{"compound": "S-covered Rh(100) at a coverage of 13.9 S atoms/nm², starting from the clean surface", "system": "reaction S(g) → S(surface), 1.15 nm² surface cell", "method": "RPBE//r2SCAN+rVV10", "remark": "r2SCAN+rVV10 missed its lab check; a rebuilt layer, which a real surface needn't reach; r2SCAN+rVV10's magnetism here may be an artefact", "average reaction energy from zero to this coverage [eV]": -4.09}
{"compound": "GaN(10-10), with one NH2 on each top Ga and one H on each top N, after adsorbing 4.1 HF per nm²", "system": "reaction HF(g) → HF(surface, split or whole), 0.99 nm² cell", "method": "RPBE//r2SCAN+rVV10", "remark": "not checked against measurements", "average reaction energy from zero to this coverage [eV]": -0.95, "coverage-averaged reaction energy, 2.0 nm⁻² → this coverage [eV]": -0.71}
{"compound": "tetragonal SrTiO3(001) (SrO termination), clean at the outset, after O→Cl exchange of 5.0 O per nm² with 2 Cl per O removed", "system": "reaction O(surface) + Cl2(g) → 2 Cl(surface) + 1/2 O2(g), 1.21 nm² surface cell", "method": "RPBE//r2SCAN+rVV10", "remark": "not checked against measurements; a rebuilt layer, which a real surface needn't reach", "average reaction energy from zero to this coverage [eV]": -1.63}
{"compound": "4H-SiC(11-20), clean before adsorbing 3.7 H nm⁻²", "system": "reaction H(g) → H(surface), 1.07 nm² surface cell", "method": "rev-vdW-DF2//r2SCAN+rVV10", "remark": "r2SCAN+rVV10 missed its lab check on metals", "average reaction energy from zero to this coverage [eV]": -3.64}
{"compound": "Br-covered Al(100) at a coverage of 0.8 Br atoms/nm², starting from the clean surface", "system": "reaction HBr(g) → Br(surface) + 1/2 H2(g), 1.27 nm² surface cell", "method": "RPBE//r2SCAN+rVV10", "remark": "r2SCAN+rVV10 missed its lab check", "average reaction energy from zero to this coverage [eV]": -0.94}
{"compound": "initially bare α-MoO3(010), after replacing 7.0 O per nm² by S", "system": "reaction O(surface) + 1/2 S2(g) → S(surface) + 1/2 O2(g), 1.29 nm² surface cell", "method": "HSE06//r2SCAN+rVV10", "remark": "not checked against measurements; the slab may be too thin", "average reaction energy from zero to this coverage [eV]": 1.62}
{"compound": "initially clean a-Al2O3 after O → 2 Br exchange at 5.4 O sites per nm²", "system": "reaction O(surface) + 2 HBr(g) → 2 Br(surface) + H2O(g), 1.11 nm² surface cell", "method": "rev-vdW-DF2//r2SCAN+rVV10", "remark": "not checked against measurements; a rebuilt layer, which a real surface needn't reach; one patch of a glass that a learned potential made; the slab may be too thin", "average reaction energy from zero to this coverage [eV]": -0.65, "coverage-averaged reaction energy, 2.7 nm⁻² → this coverage [eV]": -0.01}
{"compound": "MgO(100) (initially clean) + 11.4 HBr(ads) per nm²", "system": "reaction HBr(g) → HBr(surface, split or whole), 1.41 nm² surface cell", "method": "r2SCAN+rVV10", "remark": "not checked against measurements; a rebuilt layer, which a real surface needn't reach", "coverage-averaged reaction energy, 8.5 nm⁻² → this coverage [eV]": -0.66}
{"compound": "reconstructed α-cristobalite SiO2(101) bearing NH2, after substitution of 4.9 NH2/nm² by F", "system": "reaction NH2(surface) + 1/2 F2(g) → F(surface) + 1/2 N2(g) + H2(g), 1.63 nm² surface cell", "method": "rev-vdW-DF2//r2SCAN+rVV10", "remark": "not checked against measurements; a rebuilt layer, which a real surface needn't reach; the surface is metastable, as it has a lower form", "average reaction energy from zero to this coverage [eV]": -2.59}
{"compound": "initially clean GaAs(110) after adsorption of 13.3 O atoms per nm²", "system": "reaction H2O(g) → O(surface) + H2(g), 1.35 nm² surface cell", "method": "RPBE//r2SCAN+rVV10", "remark": "r2SCAN+rVV10 missed its lab check on metals; a rebuilt layer, which a real surface needn't reach", "average reaction energy from zero to this coverage [eV]": 0.29}
{"compound": "Si(111)(2×2) + 15.6 Br/nm², adsorbed on the bare adatom–rest-atom surface", "system": "reaction Br(g) → Br(surface), 1.53 nm² surface cell", "method": "r2SCAN+rVV10", "remark": "this method missed its lab check on metals; a rebuilt layer, which a real surface needn't reach", "average reaction energy from zero to this coverage [eV]": -2.75}
{"compound": "Ge(110), with one H on each top Ge atom, after replacing 8.8 H per nm² by Cl", "system": "reaction H(surface) + HCl(g) → Cl(surface) + H2(g), 1.36 nm² cell", "method": "HSE06//r2SCAN+rVV10", "remark": "r2SCAN+rVV10 missed its lab check on metals", "average reaction energy from zero to this coverage [eV]": -0.23, "coverage-averaged reaction energy, 6.6 nm⁻² → this coverage [eV]": 0.10}
{"compound": "initially clean ZrN(100) after adsorption of 1.2 F atoms per nm²", "system": "reaction F(g) → F(surface), 0.84 nm² surface cell", "method": "rev-vdW-DF2//r2SCAN+rVV10", "remark": "not checked against measurements", "average reaction energy from zero to this coverage [eV]": -6.09}
{"compound": "initially bare (001)-oriented monoclinic WO3 with 2.8 × 10¹⁴ S atoms/cm² incorporated in place of O", "system": "reaction O(surface) + 1/2 S2(g) → S(surface) + 1/2 O2(g), 1.08 nm² surface cell", "method": "r2SCAN+rVV10", "remark": "not checked against measurements", "average reaction energy from zero to this coverage [eV]": 1.78}
{"compound": "β-Si3N4(10-10) with surface densities of 4.5 nm⁻² NH2 and 4.5 nm⁻² NH, following replacement of 1.5 nm⁻² NH2 with F", "system": "reaction NH2(surface) + 1/2 F2(g) → F(surface) + 1/2 N2(g) + H2(g), 1.32 nm² surface cell", "method": "HSE06//r2SCAN+rVV10", "remark": "not checked against measurements", "average reaction energy from zero to this coverage [eV]": -2.94}
{"compound": "initially bare Cu2O(111), after adsorbing 9.7 HCl per nm²", "system": "reaction HCl(g) → HCl(surface, split or whole), 1.24 nm² cell", "method": "rev-vdW-DF2//r2SCAN+rVV10", "remark": "not checked against measurements; a rebuilt layer, which a real surface needn't reach", "average reaction energy from zero to this coverage [eV]": -1.28, "coverage-averaged reaction energy, 7.3 nm⁻² → this coverage [eV]": -0.94}